Within HSE06 ΔSCF on r2SCAN geometries, a Ga atom (neighbours O at 1.90, 1.90, 1.93, 2.01 and 2.03 Å; nearest metal Ga at 2.86 Å; 3.57 Å from the defect) at an O vacancy (charge +2; the missing O was bonded to 3 Ga; nearest metals Ga at 1.4 Å, Ga at 2.0 Å, Ga at 2.3 Å, Ga at 2.7 Å and Ga at 3.3 Å) in amorphous-phase Ga$_{2}$O$_{3}$ (remark: not checked against measurements; a learned potential made the glass; without the cell's charged background, about 0.2 eV higher per unit of positive charge) is found to have a ΔBE(Ga 2p) relative to the Ga mean in the defect-free film of -0.06 eV.
A Ga atom (neighbours O at 1.86, 1.87 and 1.90 Å; H at 1.57 Å; nearest metal Zn at 2.99 Å; 1.57 Å from the defect) at an O vacancy holding two H (charge +2; as one H on metal and a hydroxyl; the missing O was bonded to 2 Ga and 1 Zn; nearest metals Ga at 1.6 Å, Zn at 2.7 Å, Ga at 2.8 Å, Ga at 2.8 Å and Ga at 3.1 Å) in a-InGaZnO (In:Ga:Zn = 1:2:1) was studied in LAK ΔSCF on r2SCAN geometries (remark: not checked against measurements; a learned potential made the glass; without the cell's charged background, about 0.2 eV higher per unit of positive charge), where its ΔBE(Ga 2p) relative to the Ga mean in the defect-free film equals 0.15 eV.